First-principles data

We ran r2SCAN on LiZn2GaAl [F222] and found that its volume is 17.4 Å³/atom. We ran HSE06 on SrAgBi [P-6m2] (remark: without LO-TO splitting) and found that its highest zone-center phonon frequency is 139 cm-1. We ran SevenNet-0 (machine-learned potential) on Eu4SSe2Te [Cmmm] (remark: without LO-TO splitting) and found that its highest zone-center phonon frequency is 174 cm-1. When In3Ga3AlAs7 [R3m, No. 160] (in the In3Ga3AlP7 lattice) is calculated with HSE06, the calculated band gap is 1.34 eV. We ran SevenNet-0 (machine-learned potential) on Cu2InScSe3S [P1, No. 1] (remark: without LO-TO splitting) and found that its highest zone-center phonon frequency is 284 cm-1. When ordered Mg0.2Cd0.8S0.4Se0.6 [R3m, No. 160] is calculated with PBEsol+D3, the formation energy is -0.75 eV/atom. We ran MS1 on Al6WO12 [R-3, No. 148] and found that its volume is 9.1 Å³/atom. We ran r2SCAN on Cd4MgZnSe5Te [Cm, No. 8] and found that its volume is 28.4 Å³/atom. When Ca2NCl [R-3m, No. 166] is calculated with r2SCAN, the formation energy is -1.83 eV/atom. When KBeP [P63/mmc, No. 194] is calculated with PBEsol (remark: doubtful), the mean electronic relative permittivity is 6.500, the mean lattice thermal conductivity at 300 K is 14.44 W/(m K), the lattice thermal conductivity across the c axis at 300 K is 19.13 W/(m K), the lattice thermal conductivity along the c axis at 300 K is 5.058 W/(m K), the mean lattice thermal conductivity at 300 K with a single isotope of each element is 14.68 W/(m K) and the long-wavelength refractive index (mean over directions) is 2.550. When SnO2 [Pbca, No. 61] is calculated with PBEsol (remark: doubtful), the static dielectric constant is 11.3. Experiment gives SnO2 (P42/mnm) a static permittivity of 9 (ceramic). When W2IrNi [Pmm2, No. 25] (uniaxial strain ε = +3% along [100]) is calculated with HSE12s, the volume is 14.1 Å³/atom.